We ran r²SCAN on GdHTe in No. 187 and found that its formation energy is -1.33 eV per atom.
When TcAl2 in Cmcm is calculated with r²SCAN, the formation energy is -0.52 eV per atom.
When ordered In0.75Ga0.25Br in No. 6 is calculated with r²SCAN+rVV10, the formation energy is -0.68 eV per atom.
We ran r²SCAN on Li2Cu2ThS4 in No. 166 and found that its formation energy is -1.23 eV per atom.
We ran r²SCAN+rVV10 on KC8Br in No. 47 and found that its formation energy is -0.35 eV per atom.
We ran r²SCAN+rVV10 on NaRu2As2 in No. 139 and found that its formation energy is -0.40 eV per atom.
When CaIr2B2 in No. 139 is calculated with GGA-PBE, the formation energy is -0.56 eV per atom.
We ran r²SCAN on CaCu2O3 in No. 65 and found that its formation energy is -1.56 eV per atom.
When K9Mg8Sb7O30 in No. 8 is calculated with r²SCAN+rVV10, the formation energy is -2.17 eV per atom.
When Sr2SbI in No. 166 is calculated with r²SCAN+rVV10, the formation energy is -1.58 eV per atom.
We ran r²SCAN on LiBe4AlN4 in No. 15 and found that its formation energy is -1.21 eV per atom.
When La3Pd2Sn3 in Cmcm is calculated with r²SCAN, the formation energy is -0.96 eV per atom.
When Cs2RbLuF6 in No. 148 is calculated with HSE, the formation energy is -3.43 eV per atom.
When LiSeCN in No. 62 is calculated with r²SCAN, the formation energy is -0.32 eV per atom.
We ran r²SCAN+rVV10 on Si2NF5 in No. 4 and found that its formation energy is -2.95 eV per atom.
We ran HSE on AgCuIn2S4 in No. 82 and found that its formation energy is -0.59 eV per atom.